First-principles data

[PBEsol] AlGa3SbAs3 (space group Pm): lowest ω_opt(Γ) (< 0 if imaginary) = 36.36 cm-1
[MACE-MPA-0 (machine-learned potential)] lead(IV) oxide (space group Pnnm), at a pressure of 1.5 GPa: lowest ω_opt(Γ) (< 0 if imaginary) = 52.38 cm-1
[r²SCAN] ScCuZnAl (space group F-43m): lowest ω_opt(Γ) (< 0 if imaginary) = 130.7 cm-1, λ = 0.272, electron MFP at 300 K = 12.38 nm
[PBEsol] ordered W0.5Mo0.5Si0.5Ge1.5 (space group Cm), +1% uniaxial strain parallel to [100]: lowest ω_opt(Γ) (< 0 if imaginary) = 124.5 cm-1
[r²SCAN] In2Ga4NP4As (space group P1), (100)-plane biaxial strain: +1%, cell clamped out of plane: lowest ω_opt(Γ) (< 0 if imaginary) = 69.98 cm-1
[PBEsol] dimagnesium carbide (space group Fm-3m), (001) biaxial strain, ε = +1.5%: lowest ω_opt(Γ) (< 0 if imaginary) = 353.7 cm-1
[PET-OMAD-S (machine-learned potential)] Lu10PN (space group P2/m): lowest ω_opt(Γ) (< 0 if imaginary) = 29.09 cm-1
[r²SCAN] KHg2InSe4 (space group I222), [100]–[010] shear strain: +4.5%: lowest ω_opt(Γ) (< 0 if imaginary) = 34.89 cm-1, mean electronic dielectric constant ε∞ = 5.804, static refractive index n(0) averaged over directions = 2.409
[vdW-DF2] NaCaScF6 (space group P3): lowest ω_opt(Γ) (< 0 if imaginary) = 103.7 cm-1
[MACE-MPA-0 (machine-learned potential)] VSi3C4 (space group Cm): lowest ω_opt(Γ) (< 0 if imaginary) = 172.0 cm-1
[HSE06] tau-manganese aluminum (remark: doubtful): lowest ω_opt(Γ) (< 0 if imaginary) = 251.2 cm-1
[PBEsol] GaAl4As3Sb2 (space group R3m): lowest ω_opt(Γ) (< 0 if imaginary) = 37.19 cm-1